Computed values

[r2SCAN] Si substituting for Sc at the Σ5 (210)[001] symmetric tilt grain boundary in L12 Al3Sc, 0.89 solute atoms per nm² (remark: not checked against measurements): energy of segregation from the same kind of site in bulk Al3Sc to the most stable site (negative if bound) = -1.31 eV